DFT results

Task: estimate the r2SCAN result for complex of one oxygen vacancy and 2 hydrogen atoms near the a-Al₂O₃/a-SiO₂ interface (1.2 Å into the a-Al₂O₃ from interface 1) (remark: one site in one model; a metastable level in HSE06; the defect moves or rebonds away from this site; a nearby site is lower; a lower state of another sort isn't counted; the same calculation in HSE06 missed its lab check).
Answer: trap energy E_T − E_V for the +1/0 transition, with respect to the a-Al₂O₃ valence band 0.82 eV